Simulation summary

formula  space group  theory  enthalpy of formation [eV atom⁻¹]
AlLaSr₂O₅  P2₁/c, monoclinic  r2SCAN meta-GGA  -3.32
CuAg₂SbO₄  Cmmm, orthorhombic  r2SCAN+rVV10  -0.78
ScNi₂ErO₅  Cmcm, orthorhombic  r2SCAN+U  -2.71
PbTcNa₂  P-6m2, hexagonal  r2SCAN meta-GGA  -0.13